- Ti3ZrO8 (space group Pmm2), on the lattice of Hf3ZrO8: PBEsol (remark: doubtful) hole effective mass (harmonic mean over directions) 1.509 m_e
- monoclinic ordered Ge0.5Si0.5O2 (space group C2), (001)-plane biaxial strain: +1.6%: PBE (remark: doubtful) hole effective mass (harmonic mean over directions) 3.321 m_e
- BaSr2Sn3O9 (space group P4/mmm), +3% biaxial strain in the (001) plane: r²SCAN (remark: doubtful) hole effective mass (harmonic mean over directions) 1.155 m_e
- tetragonal ordered GaP0.5As0.5 (space group P-4m2), +1% (100) biaxial strain, out-of-plane dimension fixed: PBEsol hole effective mass (harmonic mean over directions) 0.129 m_e, E(ε) − E(0) 2.473 meV/atom, average in-plane stress (tensile positive) 1.817 GPa
- tetragonal perovskite BaTiO3, under uniaxial strain of -3% in the [001] direction: PBEsol hole effective mass (harmonic mean over directions) 1.167 m_e
- W3MoSe4Te4 (space group Pmm2), -2% uniaxial strain along [001]: rev-vdW-DF2 (remark: doubtful) hole effective mass (harmonic mean over directions) 1.147 m_e
- tetragonal Pb3STe2 (space group I4/mmm), (001)-plane biaxial strain: +1.6%: r²SCAN hole effective mass (harmonic mean over directions) 0.159 m_e, E(ε) − E(0) 5.843 meV/atom, average in-plane stress (tensile positive) 1.762 GPa
- rhombohedral ScB5N6 (space group R32): LDA (remark: doubtful) hole effective mass (harmonic mean over directions) 2.152 m_e